Simulation summary

Within SevenNet-l3i5 (machine-learned potential), a neutral vacant nickel site (site 3 of 4) in Hf2PdNi9 (P4/mmm) (48-atom cell, chemical potentials of the pure elements) is found to have a ΔEf of 1.7 eV.
Within PBEsol+D3(BJ), a neutral P interstitial in In5N2P3 (Cm) (30-atom cell, from the pure elements) (remark: doubtful: it includes the strain energy of another functional's geometry) is found to have a ΔEf of 1.9 eV.